First-principles data

diffusion of S along the fcc Ir Σ5 (310)[001] symmetric tilt GB by GGA-PBEsol (remark: the same calculation in r2SCAN missed its lab check) -> Q ∥ [001] (incl. any defect formation) 1.49 eV, Q ∥ [13̄0] (incl. any defect formation) 1.43 eV, minimum activation energy over directions, referenced to bulk diffusion -1.59 eV, activation energy of the triple product sδD_gb minus that of bulk diffusion (easiest direction) -3.63 eV